DFT results

At the PBE level, La3Ni4Zn4 (Immm) shows a V/N of 19 Å3/atom. At the r2SCAN+U level, trigonal SrMnIrO6 (P312) shows a V/N of 13 Å3/atom. At the r2SCAN level, rhombohedral Ca5Lu3As6 (R3) shows a V/N of 24 Å3/atom. At the r2SCAN level, tetragonal TiFe3N (P4/mmm) shows a V/N of 11 Å3/atom. At the r2SCAN+U level, tetragonal KMnF5 (P4/m) shows a V/N of 15 Å3/atom. According to r2SCAN, orthorhombic Rb2BiF5 (Cmcm) has a V/N of 19 Å3/atom. At the r2SCAN+U level, V3Mo2F12 (P-31m) shows a V/N of 15 Å3/atom. According to PBEsol, monoclinic AgBS3 (P2_1/c) has a V/N of 19 Å3/atom. According to r2SCAN, tetragonal CaPtGe3 (I4mm) has a V/N of 20 Å3/atom. At the r2SCAN level, rhombohedral InTaO3 (R3) shows a V/N of 15 Å3/atom. At the r2SCAN level, monoclinic mercury(I) tungstate (C2/c) shows a V/N of 16 Å3/atom. At the r2SCAN level, tetragonal MnFeCo (P4/nmm) shows a V/N of 12 Å3/atom.